Crystal  Symmetry  System  Method  Remark  Lattice relaxation energy in charge state -1, starting from the relaxed structure of charge state -2 [eV]  Huang–Rhys factor for lattice relaxation after the charge-state change -2 → -1, evaluated in charge state -1
monoclinic ZrO2  P21/c  Ca on Zr's site, net spin 1 μB at charge -1 and 0 μB at charge -2  DD-r²SCAN  one charge is never the lowest (negative U); from an extrapolated curve; such values missed their lab check  1.22  29